Simulation summary

r2SCAN meta-GGA run on HfMgO6Sc2 [R-3], at 3 GPa (remark: doubtful) finished: hole effective mass (harmonic mean over directions) = 2.475 m_e
optB88-vdW run on HgInPt [R3m] finished: near-Fermi-level density of states (DOS, window half-width ≈ 0.4 eV) = 0.424 states/eV per atom, energy relative to the P3m1 ordering with 67% unlike pairs = -9.162 meV/atom
SevenNet-l3i5 (machine-learned potential) run on AlNbO4 [Cmmm], +3% uniaxial strain along [001], other dimensions held (remark: without LO-TO splitting) finished: highest phonon wavenumber at q = 0 (without LO–TO splitting) = 760 cm⁻¹
r²SCAN+rVV10 run on NaLaTiO4 [I4mm] finished: theoretical band gap = 2.68 eV